Computed values

formula & case & method & remark & result \\
\hline
(0001) face of beta-Si3N4 bearing 6.0 NH2 and 6.0 NH species per square nanometre & Hf atom (in C9H24HfN3; bonded to 3 N, and to 2 N of the surface) of the adsorbed product of the step N-H* + Hf(NEtMe)4 → N-Hf(NEtMe)3* + HNEtMe, adsorbed at an areal density of 0.67/nm² & PBEsol ΔSCF on r2SCAN+rVV10 geometries & not checked against measurements; the product may have lower forms; less sure for a transition metal in a compound & Hf 4f7/2 binding energy shift relative to Hf bonded to 4 N in gas-phase Hf(NEtMe)4 -0.92 eV \\
(101) face of alpha-cristobalite SiO2 carrying 4.9 hydroxyls per square nanometre as single silanols & Hf atom (in C4H9Cl2HfO; bonded to O and 2 Cl, and to 2 O of the surface) of the adsorbed product of the step O-HfCl3* + tBuOH → O-HfCl2(OtBu)* + HCl (earlier: HfCl4 binds at O-H and loses Cl as HCl), adsorbed at an areal density of 0.61/nm² & r2SCAN ΔSCF on r2SCAN+rVV10 geometries & not checked against measurements; the product may have lower forms; less sure for a transition metal in a compound & XPS chemical shift of Hf 4f7/2 vs. Hf bonded to 4 Cl in HfCl4(g) -1.52 eV; Hf 4f7/2 initial-state shift vs. Hf bound to 4 Cl in HfCl4(g) -0.91 eV; Hf 4f7/2 final-state shift (screening part only) vs. Hf bonded to 4 Cl in HfCl4(g) -0.61 eV \\